DFT results

Q: What does r2SCAN+rVV10 give for MgV₈O₂₀ (space group P-1)?
A: The K_0 is 85 GPa.

Task: estimate the r2SCAN+rVV10 result for PbCu₂TeSe₂ (space group Cmc2₁).
Answer: K_0 55 GPa

Task: estimate the r²SCAN result for LiCa₄In₃ (space group Im-3m).
Answer: K_0 34 GPa

Task: estimate the r2SCAN+rVV10 result for ThSe₂ (space group Pnma).
Answer: K_0 87 GPa

Q: What does r2SCAN+rVV10 give for Ag₃Cu₃P₂S₈ (space group P1)?
A: The K_0 is 76 GPa.

Task: estimate the r2SCAN+rVV10 result for Sr₃Al₂Sn₂ (space group Immm).
Answer: K_0 41 GPa

Task: estimate the r2SCAN+U result for CaVO2 (space group R-3m).
Answer: K_0 148 GPa

Q: What does r²SCAN give for Sc2InO (space group Cmcm)?
A: The K_0 is 99 GPa.

Q: What does r²SCAN give for NaB6 (space group Pm-3m)?
A: The K_0 is 140 GPa.

Task: estimate the r2SCAN+rVV10 result for NiVTe₂ (space group Pmna).
Answer: K_0 37 GPa

Q: What does r²SCAN give for V7Mo (space group R-3m)?
A: The K_0 is 166 GPa.

Q: What does r²SCAN give for Tb₂Fe₃Si₅ (space group P4/mnc)?
A: The K_0 is 140 GPa.

Q: What does r2SCAN+rVV10 give for Ag2ZrTe3 (space group C2/m)?
A: The K_0 is 41 GPa.

Q: What does r2SCAN+rVV10 give for HgIn₄Te₃ (space group I4/mcm)?
A: The K_0 is 37 GPa.

Q: What does r2SCAN+U give for Mg₄VO₅ (space group C2/m)?
A: The K_0 is 170 GPa.

Task: estimate the r²SCAN result for Sc₂CoGe₂ (space group C2/m).
Answer: K_0 111 GPa

Task: estimate the r2SCAN+U result for perovskite DyVO₃.
Answer: K_0 202 GPa

Q: What does r2SCAN+rVV10 give for ThOSe (space group P4/nmm)?
A: The K_0 is 130 GPa.

Task: estimate the r²SCAN result for OsPt4 (space group R-3m).
Answer: K_0 296 GPa

Task: estimate the r²SCAN result for Y₂Hf₂O₅Se₂ (space group I4/mmm).
Answer: K_0 123 GPa

Q: What does r2SCAN+rVV10 give for Ba₇Tl₃O₂ (space group Cmmm)?
A: The K_0 is 35 GPa.

Task: estimate the r2SCAN+rVV10 result for Ba₃Ag₂ (space group I4/mmm).
Answer: K_0 20 GPa

Task: estimate the r²SCAN result for Ti8Si (space group I4/mmm).
Answer: K_0 122 GPa

Task: estimate the r2SCAN+U result for Zn₂V₃O₈ (space group P6₃mc).
Answer: K_0 163 GPa